Simulation summary

| formula | case | functional | remark | integrated IR absorption intensity per cell, polarised along the surface normal [km/mol] |
|---|---|---|---|---|
| amorphous SiO2 surface carrying 4.1 × 10¹⁴ OH/cm² | band of the Si-O stretch of OH bonded to Si (mixed with the motion of the slab's own bonds; 4 modes per cell) at the reacting site before the step O-H* + SiMe3(OMe) → O-SiMe2(OMe)* + CH4, in-plane cell area of 1.5 nm² | rev-vdW-DF2 | not checked against measurements; one small patch, and a learned potential made the glass | 220 |